First-principles data

| formula | symmetry | method | result |
|---|---|---|---|
| Mn<sub>2</sub>Co | I4/mmm | r2SCAN meta-GGA | plasma frequency ω<sub>p</sub> 1.19 eV; √⟨v_F²⟩ 2.19 ×10⁵ m/s; product of electrical resistivity ρ and carrier mean free path λ 94.5 ×10⁻¹⁶ Ω m²; lowest free-carrier plasma energy 0.76 eV; maximum plasma energy ħω_p 1.35 eV; resistivity × MFP along the best axis 79.8 ×10⁻¹⁶ Ω m² |
| SrCu3Al2 | Cmcm | r2SCAN meta-GGA | plasma frequency ω<sub>p</sub> 3.77 eV; √⟨v_F²⟩ 4.85 ×10⁵ m/s; product of electrical resistivity ρ and carrier mean free path λ 18.5 ×10⁻¹⁶ Ω m²; lowest free-carrier plasma energy 3.42 eV; maximum plasma energy ħω_p 4.05 eV; resistivity × MFP along the best axis 16.2 ×10⁻¹⁶ Ω m² |
| Co<sub>5</sub>Ir<sub>3</sub> | Cmmm | r2SCAN meta-GGA | plasma frequency ω<sub>p</sub> 5.67 eV; √⟨v_F²⟩ 4.40 ×10⁵ m/s; product of electrical resistivity ρ and carrier mean free path λ 7.66 ×10⁻¹⁶ Ω m²; lowest free-carrier plasma energy 5.31 eV; maximum plasma energy ħω_p 6.27 eV; resistivity × MFP along the best axis 6.50 ×10⁻¹⁶ Ω m² |
| FePd6Pt3 | P21/m | r2SCAN meta-GGA | plasma frequency ω<sub>p</sub> 3.94 eV; √⟨v_F²⟩ 2.90 ×10⁵ m/s; product of electrical resistivity ρ and carrier mean free path λ 12.2 ×10⁻¹⁶ Ω m²; lowest free-carrier plasma energy 3.75 eV; maximum plasma energy ħω_p 4.21 eV; resistivity × MFP along the best axis 10.7 ×10⁻¹⁶ Ω m² |
| MnIr<sub>5</sub>Al<sub>4</sub> | P4/mmm | r2SCAN meta-GGA | plasma frequency ω<sub>p</sub> 3.76 eV; √⟨v_F²⟩ 7.37 ×10⁵ m/s; product of electrical resistivity ρ and carrier mean free path λ 27.2 ×10⁻¹⁶ Ω m²; lowest free-carrier plasma energy 1.22 eV; maximum plasma energy ħω_p 4.52 eV; resistivity × MFP along the best axis 19.0 ×10⁻¹⁶ Ω m² |
| CoPdZn<sub>2</sub> | P4/mmm | r2SCAN meta-GGA | plasma frequency ω<sub>p</sub> 5.98 eV; √⟨v_F²⟩ 7.89 ×10⁵ m/s; product of electrical resistivity ρ and carrier mean free path λ 12.1 ×10⁻¹⁶ Ω m²; lowest free-carrier plasma energy 5.64 eV; maximum plasma energy ħω_p 6.59 eV; resistivity × MFP along the best axis 11.5 ×10⁻¹⁶ Ω m² |
| Rh7Zn | Fm-3m | r2SCAN meta-GGA | plasma frequency ω<sub>p</sub> 7.35 eV; √⟨v_F²⟩ 5.61 ×10⁵ m/s; product of electrical resistivity ρ and carrier mean free path λ 5.44 ×10⁻¹⁶ Ω m² |
| MgZrRhCu | F-43m | r2SCAN meta-GGA | plasma frequency ω<sub>p</sub> 5.18 eV; √⟨v_F²⟩ 4.87 ×10⁵ m/s; product of electrical resistivity ρ and carrier mean free path λ 9.14 ×10⁻¹⁶ Ω m² |